Calculated properties

## C18H28CuF2N4O6 (P-1, triclinic)
r2SCAN+rVV10 results
average QTAIM charge of N: -1.14 e
average QTAIM charge of H: 0.25 e
average QTAIM charge of Cu: 1.09 e
average QTAIM charge of C: 0.31 e
average QTAIM charge of O: -1.28 e
average QTAIM charge of F: -0.69 e

## Ta-Nb-W compound TaNb2W (P4/mmm, tetragonal)
r²SCAN results
average QTAIM charge of Ta: 0.06 e
average QTAIM charge of Nb: 0.40 e
average QTAIM charge of W: -0.86 e

## La2NiGeO6 (P21/c)
r2SCAN+U results
average QTAIM charge of La: 2.16 e
average QTAIM charge of Ni: 1.33 e
average QTAIM charge of Ge: 2.51 e
average QTAIM charge of O: -1.36 e

## Ir-Zn-Ga compound Ir2Zn6Ga (C2/m, monoclinic)
r²SCAN results
average QTAIM charge of Ir: -1.01 e
average QTAIM charge of Zn: 0.24 e
average QTAIM charge of Ga: 0.58 e

## indium tantalum fluoride (In2TaF8) (P-1, triclinic)
r2SCAN+rVV10 results
average QTAIM charge of In: 1.28 e
average QTAIM charge of Ta: 3.28 e
average QTAIM charge of F: -0.73 e

## Sr-Pd-Pt compound Sr3Pd7Pt2 (R-3m, rhombohedral)
r²SCAN results
average QTAIM charge of Sr: 1.37 e
average QTAIM charge of Pd: -0.45 e
average QTAIM charge of Pt: -0.50 e

## cesium thallium palladium bromide (CsTlPdBr4) (Pmmm, orthorhombic)
r2SCAN+rVV10 results
average QTAIM charge of Cs: 0.84 e
average QTAIM charge of Tl: 0.71 e
average QTAIM charge of Pd: 0.45 e
average QTAIM charge of Br: -0.50 e

## LiAlAs2O7 (C2, monoclinic)
r²SCAN results
average QTAIM charge of Li: 0.92 e
average QTAIM charge of Al: 2.62 e
average QTAIM charge of As: 2.90 e
average QTAIM charge of O: -1.33 e

## ScCmO3 (Pnma, orthorhombic)
r²SCAN results
average QTAIM charge of Sc: 2.07 e
average Bader charge of Cm: 2.09 e
average QTAIM charge of O: -1.39 e

## C18H11ClN2S (P-1)
r2SCAN+rVV10 results
average QTAIM charge of C: 0.10 e
average QTAIM charge of H: 0.08 e
average QTAIM charge of N: -1.27 e
average QTAIM charge of S: 0.15 e
average QTAIM charge of Cl: -0.26 e

## cesium sodium americium bromide (Cs2NaAmBr6) (Fm-3m, cubic)
r2SCAN+rVV10 results
average QTAIM charge of Cs: 0.88 e
average QTAIM charge of Na: 0.87 e
average QTAIM charge of Am: 1.87 e
average QTAIM charge of Br: -0.75 e

## Sc-Mg-Nb compound Sc2MgNb (Cmmm, orthorhombic)
r²SCAN results
average QTAIM charge of Sc: 1.04 e
average QTAIM charge of Mg: -0.50 e
average QTAIM charge of Nb: -1.58 e